First-principles data

SbTaAs2Cl2 (P3m1), at 4 GPa by PBE+D3(BJ) => lattice constant a 3.391 Å, lattice constant c 12.47 Å, density 7.000 g/cm³, mean distance to the nearest neighbour 2.663 Å
W$_{2}$Mn$_{3}$Si (P6$_{3}$/mmc), -1.2% uniaxial strain along [0001] by PBEsol => lattice constant a 4.750 Å, lattice constant c 7.556 Å, density 12.61 g/cm³, mean distance to the nearest neighbour 2.448 Å, shortest distance from Si to its first shell of neighbours 2.360 Å, longest distance from Si to its first shell of neighbours 2.360 Å